Computed values

Ba2NiIr3Sn4 (space group P-4m2) was studied in r2SCAN, where its Ba 5d contribution to N(E_F) in states per eV per Ba atom equals 0.56, its Ni 3d contribution to N(E_F) in states per eV per Ni atom equals 0.87, its Ir 5d contribution to N(E_F) in states per eV per Ir atom equals 0.80, its Sn 5s contribution to N(E_F) in states per eV per Sn atom equals 0.065 and its Sn 5p contribution to N(E_F) in states per eV per Sn atom equals 0.54. Within r2SCAN, Hf3RuN (space group Cmcm) is found to have a Hf 5d contribution to N(E_F) in states per eV per Hf atom of 0.95, a Ru 4d contribution to N(E_F) in states per eV per Ru atom of 0.61 and a N 2p contribution to N(E_F) in states per eV per N atom of 0.077. Ba3MgZn2 (space group P4/mmm) was studied in r2SCAN, where its Ba 5d contribution to N(E_F) in states per eV per Ba atom equals 0.96 and its Zn 3d contribution to N(E_F) in states per eV per Zn atom equals 0.005. Ba3Ag4Sn8 (space group C2/m) was studied in r2SCAN, where its Ba 5d contribution to N(E_F) in states per eV per Ba atom equals 0.24, its Ag 4d contribution to N(E_F) in states per eV per Ag atom equals 0.049, its Sn 5s contribution to N(E_F) in states per eV per Sn atom equals 0.049 and its Sn 5p contribution to N(E_F) in states per eV per Sn atom equals 0.32. LaAgGa5 (space group P4/mmm) was studied in r2SCAN, where its La 5d contribution to N(E_F) in states per eV per La atom equals 0.41, its La 4f contribution to N(E_F) in states per eV per La atom equals 0.17, its Ag 4d contribution to N(E_F) in states per eV per Ag atom equals 0.092, its Ga 4s contribution to N(E_F) in states per eV per Ga atom equals 0.087 and its Ga 4p contribution to N(E_F) in states per eV per Ga atom equals 0.32. Hf7Sb2As2 (space group Imm2) was studied in r2SCAN, where its Hf 5d contribution to N(E_F) in states per eV per Hf atom equals 0.85, its Sb 5s contribution to N(E_F) in states per eV per Sb atom equals 0.011, its Sb 5p contribution to N(E_F) in states per eV per Sb atom equals 0.12, its As 4s contribution to N(E_F) in states per eV per As atom equals 0.010 and its As 4p contribution to N(E_F) in states per eV per As atom equals 0.10. Ca2YPd2 (space group P4/mbm) was studied in r2SCAN, where its Ca 3d contribution to N(E_F) in states per eV per Ca atom equals 0.38, its Y 4d contribution to N(E_F) in states per eV per Y atom equals 1.13 and its Pd 4d contribution to N(E_F) in states per eV per Pd atom equals 0.13. ordered Sc2AsSe0.5S0.5 (space group P2/m) was studied in r2SCAN, where its Sc 3d contribution to N(E_F) in states per eV per Sc atom equals 0.69, its As 4s contribution to N(E_F) in states per eV per As atom equals 0.004, its As 4p contribution to N(E_F) in states per eV per As atom equals 0.067, its Se 4p contribution to N(E_F) in states per eV per Se atom equals 0.070 and its S 3p contribution to N(E_F) in states per eV per S atom equals 0.060. Hf2NiGa3 (space group Cm) was studied in r2SCAN, where its Hf 5d contribution to N(E_F) in states per eV per Hf atom equals 0.68, its Ni 3d contribution to N(E_F) in states per eV per Ni atom equals 0.48, its Ga 4s contribution to N(E_F) in states per eV per Ga atom equals 0.014 and its Ga 4p contribution to N(E_F) in states per eV per Ga atom equals 0.15. SrMgAg4Sn2 (space group R-3m) was studied in r2SCAN, where its Sr 4d contribution to N(E_F) in states per eV per Sr atom equals 0.53, its Ag 4d contribution to N(E_F) in states per eV per Ag atom equals 0.035, its Sn 5s contribution to N(E_F) in states per eV per Sn atom equals 0.027 and its Sn 5p contribution to N(E_F) in states per eV per Sn atom equals 0.34. Within r2SCAN, ScMgCu2 (space group Fm-3m) is found to have a Sc 3d contribution to N(E_F) in states per eV per Sc atom of 1.20 and a Cu 3d contribution to N(E_F) in states per eV per Cu atom of 0.10. laitakarite (Bi4Se2S) was studied in r2SCAN+rVV10, where its Bi 6s contribution to N(E_F) in states per eV per Bi atom equals 0.003, its Bi 6p contribution to N(E_F) in states per eV per Bi atom equals 0.11, its Se 4p contribution to N(E_F) in states per eV per Se atom equals 0.018 and its S 3p contribution to N(E_F) in states per eV per S atom equals 0.007. MoPd12Zn3 (space group P4/mmm) was studied in r2SCAN, where its Mo 4d contribution to N(E_F) in states per eV per Mo atom equals 0.94, its Pd 4d contribution to N(E_F) in states per eV per Pd atom equals 0.74 and its Zn 3d contribution to N(E_F) in states per eV per Zn atom equals 0.012. Y2ScB6 (space group Pbam) was studied in r2SCAN, where its Y 4d contribution to N(E_F) in states per eV per Y atom equals 0.68, its Sc 3d contribution to N(E_F) in states per eV per Sc atom equals 0.69 and its B 2p contribution to N(E_F) in states per eV per B atom equals 0.16. Within r2SCAN, Mg13Ag3 (space group P-6m2) is found to have an Ag 4d contribution to N(E_F) in states per eV per Ag atom of 0.021. La3Ni7Ag2 (space group R-3m) was studied in r2SCAN, where its La 5d contribution to N(E_F) in states per eV per La atom equals 0.54, its La 4f contribution to N(E_F) in states per eV per La atom equals 0.065, its Ni 3d contribution to N(E_F) in states per eV per Ni atom equals 0.47 and its Ag 4d contribution to N(E_F) in states per eV per Ag atom equals 0.051.